DFT results

Within HSE06 hybrid DFT, orthorhombic CaZrO3 in Cmcm, no. 63 is found to have a theoretical band-gap energy of 5.21 eV. La2ScRhO6 in P21/c was studied in r2SCAN meta-GGA, where its 44 component of the elastic stiffness tensor in Voigt notation equals 74.6 GPa, its 55 component of the elastic stiffness tensor in Voigt notation equals 62.0 GPa, its 66 component of the elastic stiffness tensor in Voigt notation equals 108 GPa, its 15 component of the elastic stiffness tensor in Voigt notation equals -6.9 GPa, its 25 component of the elastic stiffness tensor in Voigt notation equals -8.6 GPa and its 35 component of the elastic stiffness tensor in Voigt notation equals 10.2 GPa. Within HSE06 hybrid DFT, triclinic HfSe4Br2Cl4 in P-1, no. 2 is found to have a theoretical band-gap energy of 1.94 eV. triclinic RbRa2Fe2F9 in P1, no. 1 was studied in r²SCAN+U, where its Fe spin moment magnitude (with SOC) equals 3.40 Bohr magnetons.